1. MgSn3O4 (space group Pmm2, No. 25): PBE+D3(BJ) E_form -1.6 eV atom⁻¹
2. FePtNi2 (space group Imma, No. 74): BLYP (remark: doubtful: it includes the strain energy of another functional's geometry) E_form -0.1 eV atom⁻¹
3. TiCrCl6 (space group R3, No. 146), freestanding sheet, 1 layer thick: rev-vdW-DF2 E_form -1.5 eV atom⁻¹
4. Heusler LiAg2Sn: PET-OMat-S (machine-learned potential) E_form -0.2 eV atom⁻¹